First-principles data

CrVMoTaC2 in P4mm
functional: optB88-vdW
DOS near EF (about ±0.2 eV): 0.551 states/eV per atom

LiZnH3 in R-3c
functional: HISS
average volume per atom: 9.6 Å^3/atom

MgLaNi2Si2 in P-3m1
functional: PET-OMat-S (machine-learned potential)
modulus of rigidity (Hill average): 54.19 GPa
Young's modulus (Voigt–Reuss–Hill average): 137.6 GPa
elastic constant C11: 190.3 GPa
elastic constant C12: 65.68 GPa
elastic constant C13: 56.97 GPa
elastic constant C33: 161.3 GPa

Cd2InBiO6 in R3
functional: MACE-MPA-0 (machine-learned potential)
K0: 130 GPa

BiMg4SbAs2O12 in Amm2
functional: r²SCAN
remark: doubtful: the cell and its end members may not have kept one structure
E_mix (ref. Mg2BiAsO6 and Mg2SbAsO6, both Cmcm): -2.212 meV per atom

Ca3SeTe2 in P-3m1
functional: PBEsol+D3(BJ)
electron band mass: 0.37 m₀

Al4Ga2P3As3 in P3m1
functional: PBEsol
remark: without LO-TO splitting
highest optical phonon frequency at Γ: 451 cm^-1

Zn3SrBa2O6 in C2
functional: vdW-DF-cx
hole effective mass mh* harmonically averaged over directions: 2.855 m₀
E_mix (ref. BaZnO2 and SrZnO2, both P3121): 1.457 meV per atom

Al7InN8 in P3m1
functional: HISS+SOC
calculated min. direct gap: 3.301 eV

Hg2ZnAu6Pt3 in Cmm2, +1% biaxial strain parallel to (100)
functional: PET-OMat-S (machine-learned potential)
energy difference ΔE with respect to the unstrained lattice: 0.749 meV per atom
average in-plane stress (σxx + σyy)/2 (tensile > 0): 0.663 GPa

Mn5SSe3Te in R3m
functional: LDA
remark: not the ground state
net magnetization: 2.48 Bohr magnetons per atom

InY3Mg2 in P-3m1
functional: optB86b-vdW
average volume per atom: 26.3 Å^3/atom